DFT results

Calculations on Cs$_2$SrSn$_4$ in P2$_1$/m (temperature: 300, doping: 20) with r2SCAN meta-GGA yield a complexity factor with 10²⁰ electrons per cm³ at 300 K of 4.6, a ratio of the best axis's peak power factor with electrons at 300 K to the worst axis's at that doping of 5.0, a complexity factor with 10²⁰ holes per cm³ at 300 K of 3.7 and a ratio of the best axis's peak power factor with holes at 300 K to the worst axis's at that doping of 366.3.